First-principles data

gas-phase reaction Ge(OEt)2 → Ge(OEt) + OEt by PBE0-D3(BJ) -> Ge-O distance to the leaving ligand in the reactant 1.794 Å, total Wiberg-Mayer bond order to the leaving ligand 0.90, relaxed force constant of the bond that breaks 332 N/m, Bader charge on the leaving ligand in the reactant -0.64 e, electronic dissociation energy to unrelaxed fragments 390 kJ/mol
Si$_4$O$_5$N$_2$/Si(001), Si dangling bond (backed by three Si, a model of the Pb1 centre) with added O near the interface, depth in Si = 1.1 Å, relative to interface 2 by HSE06 (remark: one site in one model; the passivant also bonds to other atoms) -> net spin moment (charge state +1) 0.00 μB, length of the O atom's shortest bond, to Si (charge state +1) 1.638 Å, intrinsic atomic orbital (IAO) charge of the O atom (charge state +1) -0.88 e